Calculated properties

compound & space group & method & calculated band gap [eV] \\
\hline
Ta$_2$Pd$_4$AgHg$_2$ & C2/m, No. 12 & vdW-DF & 0.00 \\